## intermetallic HfCoPt$_2$ in I4/mmm, (100) surface, thickness t = 7.8 Å
HSE06 results
remark: doubtful: it includes the strain energy of another functional's geometry
surface energy per unit area: 2.50 J/m²

## intermetallic MgRh$_2$Al in P4/mmm, (110) surface, thickness t = 6.4 Å
HSE06 results
remark: doubtful: it includes the strain energy of another functional's geometry
surface energy per unit area: 2.01 J/m²

## intermetallic SrRh$_2$Ga$_2$ in Fddd, (010) surface, thickness t = 5.2 Å
HSE06 results
remark: doubtful: it includes the strain energy of another functional's geometry
surface energy per unit area: 1.34 J/m²

## Mg4In3 in P63/m, (0001) surface, 13.2 Å film
PBEsol results
surface energy per unit area: 0.49 J/m²

## LaAgZn2 in Pnma, (100) surface, 10.5 Å film
HSE06 results
remark: doubtful: it includes the strain energy of another functional's geometry
surface energy per unit area: 1.01 J/m²

## V2Pt3Zn in P4/mmm, (110) surface, 5.8 Å film
MACE-MPA-0 (machine-learned potential) results
surface energy per unit area: 2.06 J/m²

## Hf$_4$CN in I4$_1$md, (100) surface, thickness t = 3.8 Å
HSE06 results
remark: doubtful: it includes the strain energy of another functional's geometry
surface energy per unit area: 2.42 J/m²

## IrPt8 in I4/mmm, (001) surface, 3.9 Å film
optPBE-vdW results
remark: doubtful: it includes the strain energy of another functional's geometry
surface energy per unit area: 2.00 J/m²

## FeZn2 in I4/mmm, (110) surface, 7.3 Å film
MACE-MPA-0 (machine-learned potential) results
surface energy per unit area: 1.21 J/m²

## Au4Ag3 in Immm, (110) surface, 11.7 Å film
LDA results
remark: doubtful: it includes the strain energy of another functional's geometry
surface energy per unit area: 1.40 J/m²

## KCd2Zn2As3 in R-3m, (11-20) surface, 6.3 Å film
r2SCAN results
surface energy per unit area: 0.52 J/m²

## ordered Zr$_{0.25}$Ti$_{0.75}$N in I4/mmm, (100) surface, thickness t = 8.6 Å
r2SCAN+rVV10 results
surface energy per unit area: 1.74 J/m²

## Ag$_3$AsSe$_4$ in Pmn2$_1$, (100) surface, thickness t = 15.9 Å
HSE06 results
surface energy per unit area: 0.19 J/m²

## intermetallic Mg$_3$Ir$_2$RhGa$_3$ in P-62m, (10-10) surface, thickness t = 12.6 Å
MS1 results
remark: doubtful: it includes the strain energy of another functional's geometry
surface energy per unit area: 1.72 J/m²

## palladium bismuth arsenide (Pd$_4$BiAs$_3$) in Imm2, (010) surface, thickness t = 18.0 Å
HSE12s results
remark: doubtful: it includes the strain energy of another functional's geometry
surface energy per unit area: 0.91 J/m²

## iridium rhodium germanide (IrRhGe$_4$) in I4$_1$/amd, (110) surface, thickness t = 6.2 Å
HSE06 results
remark: doubtful: it includes the strain energy of another functional's geometry
surface energy per unit area: 1.11 J/m²

## bismuth indium selenide (BiInSe$_3$) in Pnma, (100) surface, thickness t = 14.7 Å
r2SCAN results
surface energy per unit area: 0.38 J/m²

## Cs2BaCd2O4 in C2/m, (010) surface, 4.0 Å film
SCAN+rVV10 results
remark: doubtful: it includes the strain energy of another functional's geometry
surface energy per unit area: 0.47 J/m²

## SrPt2GaAl in I-4m2, (100) surface, 8.4 Å film
TM results
remark: doubtful: it includes the strain energy of another functional's geometry
surface energy per unit area: 1.29 J/m²

## Al$_4$InAs$_4$Sb in R3m, (11-20) surface, thickness t = 6.2 Å
HSE06 results
surface energy per unit area: 0.71 J/m²

## intermetallic Fe$_2$Pd$_5$ in C2/c, (001) surface, thickness t = 7.0 Å
PBEsol results
surface energy per unit area: 2.04 J/m²

## lanthanum zinc aluminum silicide (La$_3$ZnAl$_3$Si$_2$) in P-62m, (10-10) surface, thickness t = 18.7 Å
SevenNet-l3i5 (machine-learned potential) results
surface energy per unit area: 0.86 J/m²

## platinum palladium silver boride (PtPdAgB) in R3m, (11-20) surface, thickness t = 7.7 Å
HSE06 results
remark: doubtful: it includes the strain energy of another functional's geometry
surface energy per unit area: 1.42 J/m²

## CuLi$_4$NBr$_2$ in Immm, (100) surface, thickness t = 7.3 Å
r2SCAN+D4 results
surface energy per unit area: 0.85 J/m²

## CaLa2Pt2PdSn3 in Amm2, (110) surface, 7.9 Å film
HSE06 results
remark: doubtful: it includes the strain energy of another functional's geometry
surface energy per unit area: 1.14 J/m²

## YScPt in P-62m, (10-10) surface, 18.3 Å film
rev-vdW-DF2 results
remark: doubtful: it includes the strain energy of another functional's geometry
surface energy per unit area: 1.44 J/m²

## ordered Mg$_{0.5}$Hg$_{0.5}$S in Pmc2$_1$, (010) surface, thickness t = 21.0 Å
vdW-DF results
remark: doubtful: it includes the strain energy of another functional's geometry
surface energy per unit area: 0.38 J/m²

## CdLi$_2$GeS$_4$ in Pmn2$_1$, (110) surface, thickness t = 10.2 Å
HSE06 results
surface energy per unit area: 0.29 J/m²

## intermetallic RuZn$_3$ in I4/mmm, (100) surface, thickness t = 3.7 Å
PBEsol results
surface energy per unit area: 1.73 J/m²

## intermetallic Ag$_2$In$_5$Sn in Cm, (010) surface, thickness t = 6.4 Å
HSEsol results
remark: doubtful: it includes the strain energy of another functional's geometry
surface energy per unit area: 0.41 J/m²

## Sc$_2$SbTe in R3m, (11-20) surface, thickness t = 6.0 Å
rev-vdW-DF2 results
remark: doubtful: it includes the strain energy of another functional's geometry
surface energy per unit area: 0.97 J/m²

## zirconium palladium aluminum antimonide (Zr$_2$Pd$_2$AlSb) in I-42d, (110) surface, thickness t = 11.0 Å
HSE06 results
remark: doubtful: it includes the strain energy of another functional's geometry
surface energy per unit area: 1.84 J/m²